Simulation summary

1. gold dialuminide (Fm3̄m, #225), In solute, chemical potentials bounded by the elemental phases or spontaneous vacancy formation, competing compounds not considered: PBEsol on r²SCAN geometries (remark: the same calculation in r2SCAN missed its lab check) Q (V_Al mechanism, equilibrium, Au-rich, from the most stable site) 2.02 eV, Q (V_Al mechanism, equilibrium, Al-rich, from the most stable site) 2.70 eV